First-principles data

According to a search for surface states (r2SCAN), CuGaW2O8 (space group P2/c) has a computed Eg(surface) of 1.05 eV. At the a search for surface states (r2SCAN) level, Al2ZnP4H4 (space group I-4) (remark: a learned potential puts a cut that couldn't be used 0.06 J/m² lower) shows a computed Eg(surface) of 1.97 eV. At the a search for surface states (r2SCAN) level, SrMg2As2 (strontium magnesium arsenide) (space group P-3m1) (face: (0 1 1), atoms: as cut) shows a computed Eg(surface) of 1.67 eV. According to a search for surface states (r2SCAN), BaMgO2 (barium magnesium oxide) (space group P3121) (face: (1 0 0)) (remark: may differ on a face or cut of like energy) has a computed Eg(surface) of 2.26 eV.